First-principles data

TiN(100) (clean surface), reaction [I]* + Ru(EtCp)2 → EtCp* + [I]Ru(EtCp) (Ru(EtCp)2 = bis(ethylcyclopentadienyl)ruthenium) at a full inhibitor layer of iodoethane (bound by EtI → C2H5* + I*; 1.7 per nm²), 1.78 nm² cell, gas at 10 Pa
functional: transition-state theory on optB88-vdW//r2SCAN+rVV10
remark: not checked against measurements; no saddle was found; the products lie above the transition state; with estimated vibrations
log10 of the net rate per site in s⁻¹ at 150 °C, ignoring competing reactions: -26.0
log10 of the net rate per site in s⁻¹ at 250 °C, ignoring competing reactions: -17.8
log10 of the net rate per site in s⁻¹ at 350 °C, ignoring competing reactions: -12.3

amorphous HfO2 with 6.7 OH per nm², reaction O-H* + ZrCp(NMe2)3 → O-Zr(C5H5)(NMe2)2* + HNMe2 (ZrCp(NMe2)3 = (cyclopentadienyl)tris(dimethylamido)zirconium) at a full inhibitor layer of butanethiol (bound by BuSH + OH* → C4H9S* + H2O; 3.3 per nm²), 1.19 nm² cell
functional: r2SCAN+rVV10
remark: not checked against measurements; a surface atom is drawn up, over an unknown barrier; from a constrained structure, not a true saddle; one patch of a glass that a learned potential made
energy of the transition state with respect to the separated reactants: 0.83 eV
ETS − EIS, with the adsorbed state as initial state (IS): 1.64 eV

clean (110) facet of W, reaction Mo(PhEt)2 → C16H19Mo* + H* (by C-H scission; Mo(PhEt)2 = bis(ethylbenzene)molybdenum) at a full inhibitor layer of butanethiol (bound by BuSH → C4H9S* + ½ H2; 6.1 per nm²), less one molecule per cell,, 1.48 nm² cell, gas at 10 Pa
functional: transition-state theory on r2SCAN+rVV10
remark: not checked against measurements; an unconfirmed saddle; the reference layer relaxed to a lower form; with estimated vibrations
Arrhenius activation energy for reaction from the adsorbed state (250 °C): 1.27 eV
log10(ν / s⁻¹) of the reaction out of the adsorbed state at 250 °C: 11.6
log10 k_fwd (k_fwd in s⁻¹, adsorbed reactant) at 250 °C: -0.6
log kb (base 10, backward reaction, s⁻¹) at 250 °C: 10.0

amorphous SiO₂ with 4.1×10¹⁴ OH/cm², reaction [C8H17O3P]H* + Ru(EtCp)2 → [C8H17O3P]Ru(EtCp)* + EtCpH (Ru(EtCp)2 = bis(ethylcyclopentadienyl)ruthenium) at a full inhibitor layer of octylphosphonic acid (bound by OctPO3H2 + OH* → PC8H18O3* + H2O; 4.1 per nm²), 1.45 nm² cell
functional: optB88-vdW//r2SCAN+rVV10
remark: not checked against measurements; from a constrained structure, not a true saddle; one patch of a glass that a learned potential made; the slab has a lower form
energy of the transition state with respect to the separated reactants: 4.73 eV
ETS − EIS, with the adsorbed state as initial state (IS): 5.57 eV

clean (0001) facet of Ru, reaction Ru(EtCp)2 → C14H17Ru* + H* (by C-H scission; Ru(EtCp)2 = bis(ethylcyclopentadienyl)ruthenium) at a full inhibitor layer of pinacolborane (bound by HBpin → BC6H12O2* + ½ H2; 2.5 per nm²), 1.57 nm² cell
functional: optB88-vdW//r2SCAN+rVV10
remark: not checked against measurements
energy of the transition state with respect to the separated reactants: 1.28 eV
ETS − EIS, with the adsorbed state as initial state (IS): 2.09 eV
increase in TS energy caused by the inhibitor, relative to the uninhibited surface, each at its best site: 2.96 eV
adsorbed-product state energy with respect to the isolated reactants: 0.61 eV